Calculated properties

polar orthorhombic (Pca21) HfO2 with Ni on 9.38% of the cation sites and compensating vacancies on 4.69% of the O sites, stress-free, one quasi-random Hf29Ni3O61 cell by DFT (PBEsol) (remark: not checked against measurements; the gap is narrow, which makes responses unsure) => ⟨ε∞⟩ 5.27
3C-SiC, substitutional Ca impurity at the Si site, charge +1, 3 unpaired electrons, no free-carrier scattering by HSE06 (partly with r2SCAN force constants) + T-matrix and Boltzmann transport (remark: the same calculation in r2SCAN missed its lab check on dopants that give free carriers; the defect's scattering is probably a little low; leaves out scattering by the defect's spin or reorientation; may not be converged in the phonon mesh; from a small supercell, whose images affect the defect strongly) => lattice heat conductivity for 1 × 10¹⁷ defects per cubic centimetre at 300 K 537 W/(m K), lattice thermal conductivity κL (300 K, 1e18 defects/cm³) 508 W/(m K), 300 K lattice thermal conductivity at a defect density of 1E19 cm-3 383 W/(m K), κph (T = 300 K, N_def = 1 × 10²⁰ cm⁻³) 162 W/(m K)
clean Si(001)-(2×1) surface, band of the symmetric Ge-H stretch of GeH2 bonded to Ge and Si (one mode per cell) at the reacting site after the step Ge2H6(g) → Ge2H5* + H* (at neighbouring atoms of two dimers in one row (bare Si and bare Si)), 2.4 nm² cell by DFT (PBEsol) (remark: the product may have lower forms) => harmonic vibrational wavenumber ν̃ 2063 cm^-1
α-cristobalite SiO2(101) with 4.9 single silanols per nm², etch step (*O)3Zr(OH) + HF(g) + H2O(g) → (*O)3ZrF + H2O(g) + H2O(g) (HF replacing OH, with H2O as the proton's relay; Zr in place of the reacting Si atom), 1.63 nm² cell by r2SCAN+rVV10 => zero-point vibrational energy (ZPVE) correction to the reaction energy, with reactants and products at infinite separation 0.02 eV
amorphous Ga-Zn mixed oxide with a molar Ga-to-Zn ratio of 1:1, O atom (bonded to 4 Zn at 1.94 to 2.11 Å), defect-free, quenched sample 2 by HSE06 on r2SCAN geometries (remark: such values missed their lab check; a learned potential made the glass) => NQCC C_Q for ¹⁷O -2.86 MHz
Al(CH3)2* + RhCl3* → Al(CH3)2Cl* + RhCl2* on Rh(111) by harmonic transition-state theory on optB88-vdW//rev-vdW-DF2 (remark: the same calculation in rev-vdW-DF2 missed its lab check on barriers; close to its periodic image, so may depend on the cell's size; only an estimate, as no saddle converged) => log10(kf/s⁻¹) at 200 °C, per site at unit coverages 11.5, log10(kf/s⁻¹) at 300 °C, per site at unit coverages 11.5, log10(kf/s⁻¹) at 400 °C, per site at unit coverages 11.5, log10 kb (s⁻¹ per site, unit coverages) at 300 °C 12.5
the gas-phase reaction Se(SiMe3)2 + H2O → Se(SiMe3)(OH) + SiHMe3 by PBE0-D3(BJ) => imaginary frequency of the transition state (absolute value) 1656 cm^-1, dTS(O-H), breaking bond 1.180 Å, dTS(Se-Si), breaking bond 3.055 Å, d(Si-H) of the forming bond in the transition state 1.893 Å, d(Se-O) of the forming bond in the transition state 2.084 Å
corundum (Al2O3), substitutional Ta impurity at the Al site, charge +2, atom: O with 3 Al at 1.89 to 2.08 Å and 1 Ta at 1.91 Å, 1.9 Å from the defect by PBEsol ΔSCF on r2SCAN geometries (remark: such values missed their lab check) => O 1s XPS chemical shift relative to the defect-free host 1.48 eV
a (100) superlattice of rutile TiO2 and HfO2, 3 and 3 cation planes in turn, stress-free, space group P2, the ideal rutile cell's axes by r2SCAN+rVV10 (remark: not checked against measurements) => length of lattice vector a 4.703 Å, lattice parameter b 4.688 Å, c lattice parameter 3.123 Å, V/f.u. 34.43 Å^3, largest cell-angle deviation Δθ_max from 90° 0.4 deg
isolated Si⁰–Zn⁰ atom pair, lowest electronic state found, relative to the separate atoms by scalar-relativistic Hartree-Fock (remark: not checked against measurements) => interaction energy at a separation of 1.8 Å 2.587 eV, interaction energy at a separation of 2 Å 0.795 eV, interaction energy at a separation of 2.2 Å 0.002 eV
thermal atomic layer deposition of ruthenium from Ru(2,4-dimethylpentadienyl)2 and N2O on the Ru(0001) surface, doses: 10 Pa for 2 s then 100 Pa for 10 s, with 5 s purges, dmpd: 2,4-dimethylpentadienyl by a mean-field microkinetic model on rev-vdW-DF2 (worse than guessing on published processes) (remark: this model missed its lab check; the model has no sink for the precursor's carbon, so any that stays limits growth; no growth of Ru, with solid C favoured; that may be false, as this functional puts deposition too far uphill) => net Ru gain per ALD cycle at a substrate temperature of 100 °C 0.00 atoms/nm², net Ru gain per ALD cycle at a substrate temperature of 200 °C 0.00 atoms/nm²
gas-phase dissociation GeCl2(OMe) → GeCl(OMe) + Cl by B2GP-PLYP-D3(BJ)//ωB97X-D3(BJ) (remark: not checked against measurements) => BDE(0 K) 1.80 eV
a-SiC:H (42 at.% H, Si40C44H60), one triplet O2 molecule, at one cell's lowest site, centred 2.24 Å from the nearest atom of the undisturbed glass, closest contact O to H 2.42 Å, at rest by r2SCAN+rVV10 (remark: the glass is a bond-switching model; the search can miss sites where the gas takes an electron or reacts) => maximum guest harmonic frequency in the frozen-host approximation 1580 cm^-1, 2nd highest harmonic eigenfrequency of the guest with the glass immobilised 160 cm^-1, 3rd highest harmonic frequency of the guest (host atoms fixed) 130 cm^-1, 4th highest harmonic eigenfrequency of the guest with the glass immobilised 100 cm^-1, 5th highest harmonic eigenfrequency of the guest with the glass immobilised 80 cm^-1, 6th highest harmonic eigenfrequency of the guest with the glass immobilised 40 cm^-1
amorphous InGaZnO_x (In/Ga/Zn molar ratio 1/1/4), O atom (bonded to 1 Ga and 2 Zn; 3.23 Å from the defect) at an O vacancy (charge 0; the missing O was bonded to 4 Zn; nearest metals Zn at 1.7 Å, Zn at 1.8 Å, Zn at 2.0 Å, Zn at 2.1 Å and Zn at 2.8 Å) by r2SCAN meta-GGA (remark: not checked against measurements; a learned potential made the glass; with the core hole its sign may differ) => initial-state O 1s binding energy relative to the average for oxygen in the defect-free film -0.28 eV, change in the atom's initial-state O 1s binding energy on introducing the defect -0.08 eV
GaAs (space group F-43m) doped with 8.1×10²⁰ cm⁻³ Mg occupying 3.7% of the Ga sublattice, periodic array of neutral dopants, at the undoped r2SCAN lattice, no spin-orbit coupling by TASK on r2SCAN geometries (remark: the same calculation in HSE06 missed its lab check) => calculated bandgap shift upon doping, measured between the host-like band edges -0.003 eV
WZ Al0.67Sc0.33N(0001) between N-terminated WN(0001) plates with no voltage across them, 8 cation planes thick, ordered alloy with zigzag chains of the rarer cation, NiAs-type WN strained to fit the film, abrupt single-domain model, planes counted from the interface that the polarization points away from by r2SCAN+rVV10 (remark: not checked against measurements; an electrode reconstructed) => average cation Bader charge in cation layer 1 2.24 e, average cation Bader charge in cation layer 2 2.23 e, average cation Bader charge in cation layer 3 2.23 e, average cation Bader charge in cation layer 4 2.23 e, average cation Bader charge in cation layer 5 2.23 e, average cation Bader charge in cation layer 6 2.23 e